{"compound": "polar orthorhombic (Pca21) Hf0.5Zr0.5O2", "system": "clamped to the polar phase's (001) plane at 0% biaxial strain, in its own lowest orientation, one quasi-random Hf16Zr16O64 cell", "method": "HSE06 on r2SCAN+rVV10 geometries", "remark": "not checked against measurements", "energy relative to the polar Pca21 film [meV per formula unit]": 0.0}
{"compound": "silicon (100) surface, 2×1 dimer reconstruction, with one hydrogen atom on each dimer atom", "system": "reaction Si-H* + AcOH → Si-OAc* + H2 (AcOH = acetic acid), 1.18 nm² cell, gas at 10 Pa", "method": "transition-state theory on optB88-vdW//r2SCAN+rVV10", "remark": "r2SCAN+rVV10 missed its lab check on sticking probabilities", "log10 of the net rate per site in s⁻¹, ignoring competing reactions (150 °C)": -7.6, "log10 of the net rate per site in s⁻¹, ignoring competing reactions (250 °C)": -6.1, "log10 of the net rate per site in s⁻¹, ignoring competing reactions (350 °C)": -5.1, "log10 of the net rate per site in s⁻¹, ignoring competing reactions (450 °C)": -4.3}
{"compound": "wurtzite GaN with 41.7% Gd on the cation sublattice", "system": "stress-free, one quasi-random Ga28Gd20N48 cell, single domain", "method": "HSE06", "remark": "the same calculation in r2SCAN+rVV10 missed its lab check", "piezoelectric constant d33 [pm/V]": 17.5, "piezoelectric constant d31 [pm/V]": -8.0, "piezoelectric constant d15 [pm/V]": -6.0, "piezoelectric constant d33,f of a clamped film (along c) [pm/V]": 8.37}
{"compound": "vacancy-compensated ZrO₂:La (space group Pca21, 6.25 at.% La on a cation basis, 1.56% of O sites empty, dopants filling neighboring cation planes ⊥ c in turn)", "system": "stress-free, Zr30La2O63 cell, uniform polarization reversal with oxygen crossing the cation planes, through Pbcm", "method": "r2SCAN+rVV10", "volume per cation site (at the transition state) [Å³]": 33.83, "calculated band gap (at the transition state) [eV]": 3.72}
{"compound": "β-Si₃N₄(101̄0) with 2.3 HF/nm² adsorbed on the bare surface", "system": "1.32 nm² cell", "method": "r2SCAN+rVV10", "remark": "a rebuilt layer, which a real surface needn't reach", "shift of the vacuum level from the unmodified surface (against the potential deep in the slab) [eV]": -0.29}
{"compound": "As substituting for one Si atom at a depth of 2.6 Å in Si-terminated RhSi(011) (MnP structure)", "system": "axes b < a < c", "method": "BEEF-vdW on rescaled rev-vdW-DF2 geometries", "remark": "the same calculation in rev-vdW-DF2 missed its lab check on pure metals", "substitution energy (As taken from gaseous AsH3 minus 3/2 H2, Si returned to solid Si) [eV]": 0.21, "segregation energy (from the like site 4.2 Å deep, negative if this site is favored) [eV]": 0.16}
{"compound": "Al/Ni-terminated NiAl(110) with one Al atom 4.2 Å below the surface replaced by Pd", "method": "r2SCAN+rVV10 on rescaled rev-vdW-DF2 geometries", "remark": "the same calculation in rev-vdW-DF2 missed its lab check on pure metals", "substitution energy (Pd taken from solid Pd, Al returned to solid Al) [eV]": 1.01}
{"compound": "the gas-phase dissociative electron attachment e⁻ + SiCl2(NHtBu) → SiCl2⁻ + NHtBu", "method": "ωB97M-V//ωB97X-D3(BJ)", "remark": "not checked against measurements", "thermochemical threshold energy at 0 K [eV]": 1.34}
{"compound": "the reactant complex of the gas-phase abstraction Pt(acac)2 + OH → Pt(CH3C(O)CHC(CH2)O)(acac) + H2O", "system": "doublet; acac: acetylacetonate", "method": "ωB97M-V//ωB97X-D3(BJ)", "remark": "not checked against measurements", "enthalpy at 298 K relative to the separated reactants [kJ/mol]": -29.2}
{"compound": "Pd₃Bi₂S₂", "space_group": "I2₁3, cubic", "system": "r2SCAN structure", "method": "r2SCAN + Boltzmann transport with a constant relaxation time", "remark": "this method missed its lab check on Hall coefficients for a constant mean free path", "ordinary weak-field Hall coefficient at 295 K (negative if electron-like) [×10⁻¹⁰ m³/C]": 9.59}
{"compound": "In-Ga-Zn oxide (amorphous, 10:1:1 metal atomic ratio)", "system": "In atom (bonded to 7 O; 3.99 Å from the defect) at interstitial H (charge +1; as a hydroxyl; nearest metals Zn at 2.2 Å, In at 2.6 Å, In at 2.7 Å, In at 2.8 Å and In at 2.9 Å)", "method": "r²SCAN", "remark": "not checked against measurements; a learned potential made the glass; without the cell's charged background, about 0.2 eV higher per unit of positive charge; with the core hole its sign may differ", "initial-state In 1s binding-energy shift (relative to its element's mean in the defect-free film) [eV]": 0.03, "initial-state In 1s binding-energy shift (relative to the same atom without the defect) [eV]": -0.02}
{"compound": "wurtzite GaN with Li on 2.08% of the cation sites and Si on 4.17% of the cation sites", "system": "stress-free, one quasi-random Ga45Si2LiN48 cell", "method": "r²SCAN", "remark": "not checked against measurements", "electromechanical coupling kt² [%]": 1.4}
{"compound": "gas-phase conversion of MoO₂Cl₂ to MoO₂ClI via protonolysis by HI with release of HCl", "method": "CCSD(T)//ωB97X-D3(BJ)", "remark": "the same calculation in ωB97M-V missed its lab check on transition metals' reaction enthalpies", "reaction enthalpy at 298 K [kJ/mol]": -6.7}
{"compound": "amorphous In-Ga-Zn oxide (In:Ga:Zn = 1:3:2)", "system": "O atom (bonded to 1 In, 1 Ga and 1 Zn; 2.94 Å from the defect) at an O vacancy holding one H (charge -1; as H on metal; the missing O was bonded to 2 In, 1 Ga and 1 Zn; nearest metals Ga at 1.8 Å, In at 1.9 Å, Zn at 2.6 Å, In at 3.0 Å and Ga at 3.6 Å)", "method": "r²SCAN", "remark": "not checked against measurements; a learned potential made the glass; it may ionize in a larger cell; metals trap two of the electrons, and in HSE06 such forms are almost never as stable as charge +1; without the cell's charged background, about 0.2 eV higher per unit of positive charge; with the core hole its sign may differ", "initial-state O 1s binding-energy shift (relative to its element's mean in the defect-free film) [eV]": 0.07, "initial-state O 1s binding-energy shift (relative to the same atom without the defect) [eV]": 0.17}
{"compound": "additional H atom in a-Pd₇₈Cu₆Si₁₆", "system": "in one cell, at the most stable site, with nearby atoms Pd 1.81, Pd 1.83, Pd 1.86, Pd 2.23 Å away, without zero-point energy", "method": "PBEsol on rescaled r2SCAN geometries", "remark": "the same calculation in r2SCAN missed its lab check on diffusion barriers; a lowest site has an imaginary mode, so a lower one may exist; a learned potential made the glass", "solution energy at the most stable site (per atom, from H2 gas) [eV]": -0.33}
{"compound": "the gas-phase dissociative electron attachment e⁻ + PCl2(NCO) → PCl2 + NCO⁻", "method": "PBE0-D3(BJ)//ωB97X-D3(BJ)", "remark": "not checked against measurements", "thermochemical threshold energy at 0 K [eV]": 0.11}
{"compound": "Ru(EtCp)2 adsorbed on chlorinated monoclinic HfO2(-111), with 2.3 terminal Cl and 6.9 bridging Cl per nm²", "system": "coverage 0.76 per nm², intact", "method": "r2SCAN+rVV10", "remark": "not checked against measurements", "adsorption energy (negative if bound) [eV]": -0.68}
{"compound": "coincidence interface of Rh(111) with Al-terminated α-Al2O3(0001)", "system": "matched at 3:1 surface cells, rotated by 30°, Al2O3 strained by -2.2% and -2.2%", "method": "r2SCAN+rVV10", "remark": "not checked against measurements; an idealized interface", "work of cleaving inside the Rh, leaving its interfacial layer attached [J/m²]": 5.29}
{"compound": "copper dialuminide (CuAl₂)", "space_group": "I4/mcm, tetragonal", "system": "freestanding [110]-oriented nanowire, 0.8 nm in diameter,, 30 atoms per repeat, as Al20Cu10", "method": "RPBE on rescaled r2SCAN geometries", "remark": "this method missed its lab check on elements' work functions", "work function [eV]": 4.11}
{"compound": "In-Ga-Zn oxide (amorphous, 2:1:2 metal atomic ratio)", "system": "O atom (bonded to 2 Ga and 2 Zn; 2.35 Å from the defect) at interstitial H (charge -1; as H on metal; nearest metals Ga at 1.7 Å, Ga at 1.8 Å, In at 2.7 Å, Zn at 3.0 Å and Ga at 3.3 Å)", "method": "HSE06 on r2SCAN geometries", "remark": "such values missed their lab check; a learned potential made the glass; usually not the lowest form at this charge", "quadrupole coupling C_Q of ¹⁷O [MHz]": -1.63}
{"compound": "neutral Li atom interacting with a neutral Sb atom in vacuum", "system": "lowest electronic state found, classical scattering by the repulsive part of the potential, by centre-of-mass energy", "method": "scalar-relativistic MP2", "remark": "not checked against measurements", "momentum-transfer cross section (at 100 eV) [Å²]": 2.22, "momentum-transfer cross section (at 300 eV) [Å²]": 1.18, "momentum-transfer cross section (at 1000 eV) [Å²]": 0.490, "momentum-transfer cross section (at 3000 eV) [Å²]": 0.196}
{"compound": "amorphous GaZnO_x (Ga/Zn = 2/1)", "system": "O atom (bonded to 3 Ga; 2.46 Å from the defect) at an O vacancy holding two H (charge 0; as two H on metals; the missing O was bonded to 3 Ga; nearest metals Ga at 1.9 Å, Ga at 2.0 Å, Ga at 2.4 Å, Ga at 3.3 Å and Ga at 3.4 Å)", "method": "r²SCAN", "remark": "such values missed their lab check; a learned potential made the glass; the sign means little, as η is near 1", "quadrupole coupling C_Q of ¹⁷O [MHz]": 4.54, "field-gradient asymmetry η": 0.92}
{"compound": "BaNi2P4", "space_group": "I4/mmm", "system": "r2SCAN structure", "method": "LAK", "ballistic conductance per area (across the (001) plane) [×10¹⁵ S/m²]": 0.353, "ballistic conductance per area (across the (100) plane) [×10¹⁵ S/m²]": 0.361, "ballistic conductance per area (across the (110) plane) [×10¹⁵ S/m²]": 0.398, "ballistic conductance per area (across the (101) plane) [×10¹⁵ S/m²]": 0.382, "ballistic conductance per area (across the (111) plane) [×10¹⁵ S/m²]": 0.398}
{"compound": "antipolar o-ZrO₂ (100) film (Pbca, freestanding, 6 cation layers thick)", "system": "indexed on a 10.1 × 5.3 × 5.1 Å cell, 2×1 cell, bare", "method": "r2SCAN on r2SCAN+rVV10 geometries", "remark": "not checked against measurements", "surface energy (mean of both faces) [J/m²]": 1.75, "energy relative to the bulk monoclinic (P21/c) phase [meV per cation]": 526.2, "energy of the crystal that it was cut from relative to the bulk monoclinic (P21/c) phase [meV per cation]": 39.8, "magnitude of the difference between its faces' vacuum levels [eV]": 0.00}
{"compound": "anatase TiO2 with 2 Ta for Ti and 2 N for O in 8 formula units", "system": "lowest arrangement found, stress-free, space group P2221", "method": "HSE06 on r2SCAN+rVV10 geometries", "remark": "not checked against measurements", "calculated band gap [eV]": 2.37}
{"compound": "metal–insulator–metal stack of a-Al₂O₃ between TiN(001) electrodes, with 5.2 more O atoms per nm²", "system": "interface 1", "method": "HSE06", "remark": "one small model of the interface; this method failed its lab check", "electron barrier from the Fermi level to the oxide's CBM [eV]": 3.43}
{"compound": "pristine (100) surface of TiN", "system": "reaction Ru(tmm)(CO)3 → Ru(tmm)(CO)2* + CO* (Ru(tmm)(CO)3 = tricarbonyl(trimethylenemethane)ruthenium) at a full inhibitor layer of butylphosphonic acid (bound by BuPO3H2 → PC4H10O3* + ½ H2; 5.6 per nm²), 1.78 nm² cell, gas at 10 Pa", "method": "transition-state theory on optB88-vdW//r2SCAN+rVV10", "remark": "not checked against measurements; a surface atom is drawn up, over an unknown barrier; from a constrained structure, not a true saddle; its electronic state is in doubt; the final products' energy is unknown; with estimated vibrations", "log10 of the net rate per site in s⁻¹, ignoring competing reactions (150 °C)": -123.3, "log10 of the net rate per site in s⁻¹, ignoring competing reactions (250 °C)": -100.2, "log10 of the net rate per site in s⁻¹, ignoring competing reactions (350 °C)": -84.5}
{"compound": "Pca2₁ ZrO₂ with Sc on 6.25% and V on 6.25% of the cation sites", "system": "stress-free, one quasi-random Zr28Sc2V2O64 cell", "method": "LDA", "remark": "not checked against measurements", "Hill bulk modulus [GPa]": 183, "Hill shear modulus [GPa]": 88}
{"compound": "bare Pt(111) surface", "system": "reaction Ru(tmm)(CO)3 → Ru(tmm)(CO)2* + CO* (Ru(tmm)(CO)3 = tricarbonyl(trimethylenemethane)ruthenium) at a full inhibitor layer of butanethiol (bound by BuSH → C4H9S* + ½ H2; 5.4 per nm²), 1.67 nm² cell, gas at 10 Pa", "method": "transition-state theory on r2SCAN+rVV10", "remark": "not checked against measurements; from a constrained structure, not a true saddle; the final products' energy is unknown; with estimated vibrations", "log10 of the net rate per site in s⁻¹, ignoring competing reactions (150 °C)": -41.8, "log10 of the net rate per site in s⁻¹, ignoring competing reactions (250 °C)": -34.2, "log10 of the net rate per site in s⁻¹, ignoring competing reactions (350 °C)": -29.0}
{"compound": "bare Mo(110) surface", "system": "reaction [C5H13O2Si]* + Ru(tmm)(CO)3 → [C5H13O2Si]Ru(tmm)(CO)2* + CO (Ru(tmm)(CO)3 = tricarbonyl(trimethylenemethane)ruthenium) at a full inhibitor layer of trimethoxy(propyl)silane (bound by Si(nPr)(OMe)3 → SiC5H13O2* + CH2O* + ½ H2; 2.0 per nm²), 1.54 nm² cell", "method": "rev-vdW-DF2//r2SCAN+rVV10", "remark": "not checked against measurements; from a constrained structure, not a true saddle", "transition-state energy (relative to the separated reactants) [eV]": 1.62, "activation barrier (from the adsorbed state) [eV]": 2.21}
{"compound": "hcp ruthenium (0001) surface with 14.8 oxygen atoms per square nanometer, deposited at random sites and annealed", "system": "mean of 2 samples, 101 Å² surface cell", "method": "LAK + Boltzmann transport", "remark": "the same calculation in r2SCAN missed its lab check", "diffuseness 1 - p of electron scattering (share of drift momentum lost, 0 if specular)": 0.512, "added resistivity times thickness per surface of a thick film [μΩ cm nm]": 3.67}
{"compound": "P21/c monoclinic phase of ZrO₂ with Gd dopants on 12.5% of cation sites and Nb co-dopants on 12.5%", "system": "stress-free, one quasi-random Zr24Gd4Nb4O64 cell", "method": "HSE06 on r2SCAN+rVV10 geometries", "remark": "not checked against measurements; 4f levels left out", "highest filled level relative to the polar Pca21 phase's (aligned at the anions) [eV]": -0.04, "lowest empty level relative to the polar Pca21 phase's (aligned at the anions) [eV]": -0.23}